First-principles data

Crystal  Space group  Method  Calculated smallest direct gap [eV]
VCoSi  F-43m  GGA-PBE  1.030